HSE06 gives an O vacancy with 2 neighboring O replaced by 2 N, near the a-HfO₂/a-In₃GaZn₂O₈ interface (distance from interface 1 into the amorphous In₃GaZn₂O₈: 0.5 Å) (remark: one site in one model; one charge is only metastable; the glass itself may hold the carrier; this method missed its lab check) an Et − Ev (0/-1), a-In₃GaZn₂O₈ of 2.47 eV and an Et − Ev (0/-2), a-In₃GaZn₂O₈ of 2.30 eV.

PW6B95-D3(BJ)//ωB97X-D3(BJ) gives the gas-phase reaction Al(CH3)3 + Si(OH)(OSiH3)3 → Al(CH3)2(OH) + Si(CH3)(OSiH3)3 (second reactant: a molecular model of a lone silanol; surface modeled: silica) (remark: not checked against measurements) an enthalpy change from reactants to products at 298 K of -43.3 kJ/mol.

LAK + Boltzmann transport with a constant mean free path gives W2NiB2 (Immm) (r2SCAN structure, axes a < b < c) (remark: the same calculation in r2SCAN missed its lab check) a Hall carrier concentration nH at 295 K (from the magnitude of the mean RH) of 2.78 ×10²² cm⁻³ and a Hall mobility at 295 K divided by the mean free path in nm of 1.25 cm² V⁻¹ s⁻¹.

r2SCAN-D4//ωB97X-D3(BJ) predicts that gaseous Mo(PF3)5 (name: pentakis(trifluorophosphine)molybdenum) (remark: not checked against measurements) has an IE_v of 9.01 eV, an IE_ad of 8.38 eV, an EA_v of 2.16 eV, an EA (adiabatic) of 2.69 eV and a first VDE of the corresponding monoanion of 3.13 eV.